Calculations on the reaction OH(surface) + HF(g) → F(surface) + H2O(g) on 4H-SiC(0001) slab with each top Si singly terminated by OH, after one-for-one replacement of OH with F to a coverage of 12.2 F/nm² (0.98 nm² cell) with r2SCAN+rVV10 (remark: this method missed its lab check on metals; a rebuilt layer, which a real surface needn't reach; on the hexagonally stacked one of this polytype's two terraces; the starting surface has a lower form) yield an average reaction energy from zero to this coverage of -0.24 eV and a mean reaction energy between 9.2 nm⁻² and this coverage of -0.20 eV.
With rev-vdW-DF2, we obtain for the ligand-loss step Al(N(CH3)2)F_ads → AlF_ads + N(CH3)2_ads on the Al/Ir-terminated IrAl(110) slab (remark: this method missed its lab check) an activation barrier relative to the adsorbed reactant of 0.78 eV.
Calculations on In-doped layered hexagonal AlN (16.7% of cation sites, layers held flat) (clamped to the wurtzite phase's (0001) plane at -3% biaxial strain, one quasi-random Al40In8N48 cell) with HSE06 on r2SCAN+rVV10 geometries (remark: not checked against measurements) yield a valence band maximum relative to that of the wurtzite film, aligned at the anions of 0.40 eV and a conduction-band edge referenced to that of the wurtzite film, with anion-site alignment of -0.75 eV.
Calculations on a tetragonal KNbO3(001) thin film (space group P4mm) with palladium (001) top and bottom electrodes shorted together (16 cation planes thick, ending in NbO2 below and KO above, fcc Pd strained to fit the film, abrupt single-domain model, polarized toward the top interface, reached by spontaneous reversal from the opposite polarity) with PBEsol with a finer k-mesh on r2SCAN+rVV10 geometries (remark: the same calculation in HSE06 missed its lab check; carriers spilled into the film in r2SCAN+rVV10, so barriers and fields reflect a pinned band edge, not the interface) yield an electron barrier height for polarization directed away from the interface of -0.11 eV, an n-type Schottky barrier with polarisation pointing towards the interface of 0.29 eV, a depth of the valence-band maximum below the electrode Fermi level (P away from the interface) of 1.66 eV and a hole barrier height for polarization directed toward the interface of 1.26 eV.
With r2SCAN+rVV10, we obtain for the reaction Si-CH3 + HF → Si-F + CH4 of one molecule with one Si-CH3 bond in hydrogenated amorphous silicon carbonitride (SiCN:H) with 39% H (modelled as Si36N22C28H54) (at one 1.87 Å bond picked as typical, with the attacked Si bonded to 1 H and 3 C, and the leaving C to 3 H and 1 Si at angles of 105°, 113° and 114° to the bond, at the transition state) (remark: the glass is a bond-switching model) a Bader charge on the attacked Si atom of 2.74 e, a net atomic charge of the leaving C from Bader analysis of -0.59 e, a net Bader charge on the reacting molecule's F of -0.79 e and a Bader charge of the transferred hydrogen of 0.37 e.
Calculations on Cr on Ru's site at the I2 stacking fault on (0001) in Ru [P63/mmc] with DFT (r2SCAN) yield a m_Cr at the fault-plane nearest site of 2.36 μ_B and a μ(Cr) far from the fault of 1.86 μ_B.
Calculations on copper at the titanium position (CuTi) in TiN [Fm-3m, cubic] with optB86b-vdW on r2SCAN geometries (remark: not checked against measurements) yield a solution energy of Cu relative to bulk Cu and bulk Ti of 4.77 eV.
With r2SCAN on r2SCAN+rVV10 geometries, we obtain for one NO molecule in hydrogenated amorphous carbon (a-C:H) with 36% H (modelled as C96H54) (at one cell's lowest site, centred 2.57 Å from the nearest atom of the undisturbed glass, closest contact O to H 2.45 Å) (remark: not checked against measurements; the glass is a bond-switching model; the search can miss sites where the gas takes an electron or reacts) a solution energy E_sol (gas-phase reference, negative = bound) of -0.20 eV.
With r2SCAN + Landauer transport, we obtain for the B20 CoSi(001) / 4 atomic planes of rock-salt TiN(001) / B20 CoSi(001) junction (listed from the bottom up, matched at 1:2:1 surface cells, strained by up to 2.4%, each crystal's close-packed rows turned from the last one's by 23° then 23°) (remark: this method missed its lab check on sharp joins of pure metals; an idealized interface; sensitive to the cell, as the crystal has few channels) an ASR (area-specific resistance) of 437 fΩ m², a 1 − T̄ (T̄ = mean electron transmission probability) of 96.4 % and a Landauer conductance per unit cross-sectional area of 0.002207 ×10¹⁵ S/m².
With r2SCAN+rVV10, we obtain for the reaction Ga* + Cl* + Hacac(g) → Ga(acac)* + HCl(g) at a top Ga atom (originally bonded to 3 N and 2 Cl) on GaN(0001), with three Cl for every four top Ga atoms (1.05 nm² cell) (remark: not checked against measurements; the polar slab has an unscreened field) a reaction energy of the ligand uptake step of -0.15 eV.
Calculations on an isolated Rh adatom at a close-packed step edge of W(110) with transition-state theory on r2SCAN+rVV10 (remark: this method missed its lab check on barriers; the slab's magnetism may be an artefact; the prefactor is assumed, and may be tenfold off) yield a frequency per pathway of exchange descent at the step edge at 25 °C of 4.4e-17 s⁻¹, a frequency per pathway of exchange descent at the step edge at 100 °C of 2.4e-11 s⁻¹, a frequency per pathway of exchange descent at the step edge at 250 °C of 8.4e-05 s⁻¹ and a frequency per pathway of exchange descent at the step edge at 400 °C of 0.36 s⁻¹.
Calculations on a Ga atom (bonded to 5 O; 3.73 Å from the defect) at interstitial H (charge -1; as a hydroxyl; nearest metals Ga at 2.4 Å, In at 2.5 Å, In at 2.8 Å, Ga at 2.9 Å and Ga at 3.0 Å) in amorphous indium gallium oxide with an atomic In:Ga ratio of 1:2 with DFT (r2SCAN) (remark: not checked against measurements; a learned potential made the glass; it may ionize in a larger cell; metals trap two of the electrons, and in HSE06 such forms are almost never as stable as charge +1; without the cell's charged background, about 0.2 eV higher per unit of positive charge; with the core hole its sign may differ) yield an initial-state Ga 1s core-level shift (CLS) from the mean Ga binding energy in the defect-free film of 0.16 eV and an initial-state contribution to the Ga 1s binding energy shift, referenced to the same atom with no defect present of 0.10 eV.